| formula | space group | functional | IPA optical dielectric constant | Abbe coefficient | polarization anisotropy of the absorption onset [eV] | theoretical maximum solar cell efficiency for a film 500 nm thick [%] | α(589 nm) [per μm] |
|---|---|---|---|---|---|---|---|
| CaO6Ti2Zn | P42/nmc | r2SCAN with independent particles and HSE06's gap | 5.26 | 18.0 | 0.27 | 0.4 | 0.00 |